DFT results

At the Boltzmann equation in r2SCAN+rVV10 level, CaSn$_4$Te$_5$ (No. 139) shows a Wigner coherence term as a fraction of the total lattice thermal conductivity at 300 K (r2SCAN, Boltzmann transport) of 19.38 %, a lattice thermal conductivity anisotropy κ$_{max}$/κ$_{min}$ at 300 K (dispersion-corrected r2SCAN) of 2.06, a vdW-corrected r2SCAN phonon thermal conductivity κ$_{ph}$ in the direction of poorest heat conduction at 300 K of 0.84 W/m·K, an average frequency-normalised phonon broadening at 300 K from r2SCAN including dispersion interactions of 6.6 % and an average lattice thermal conductivity at 300 K from the Boltzmann transport equation with r2SCAN of 1.43 W/m·K. At the Boltzmann equation in r2SCAN+rVV10 level, tetragonal Rb2HgSnTe4 (I-42m) shows a Wigner coherence term as a fraction of the total lattice thermal conductivity at 300 K (r2SCAN, Boltzmann transport) of 11.09 %, a max/min LTC anisotropy at 300 K (DFT-r2SCAN + BTE) of 1.79, a smallest eigenvalue of the κ$_L$ tensor at 300 K (r2SCAN-BTE) of 0.53 W/m·K, an average phonon linewidth-to-frequency ratio at 300 K from the Boltzmann transport equation with r2SCAN of 3.76 % and an average lattice thermal conductivity at 300 K from the Boltzmann transport equation with r2SCAN of 0.67 W/m·K. At the Boltzmann equation in r2SCAN level, CaGeF6 (R-3) shows a Wigner coherence term as a fraction of the total lattice thermal conductivity at 300 K (r2SCAN, Boltzmann transport) of 21.63 %, a max/min LTC anisotropy at 300 K (DFT-r2SCAN + BTE) of 1.28, a smallest eigenvalue of the κ$_L$ tensor at 300 K (r2SCAN-BTE) of 1.58 W/m·K, an average phonon linewidth-to-frequency ratio at 300 K from the Boltzmann transport equation with r2SCAN of 6.22 % and an orientationally averaged κ$_{lat}$ at 300 K from r2SCAN of 1.72 W/m·K. According to Boltzmann equation in r2SCAN, AlThSbO$_6$ (No. 149) has a Wigner coherence term as a fraction of the total lattice thermal conductivity at 300 K (r2SCAN, Boltzmann transport) of 1.61 %, a max/min LTC anisotropy at 300 K (DFT-r2SCAN + BTE) of 1.01, a smallest eigenvalue of the κ$_L$ tensor at 300 K (r2SCAN-BTE) of 11.32 W/m·K, an average phonon linewidth-to-frequency ratio at 300 K from the Boltzmann transport equation with r2SCAN of 1.05 % and an average lattice thermal conductivity at 300 K from the Boltzmann transport equation with r2SCAN of 11.37 W/m·K.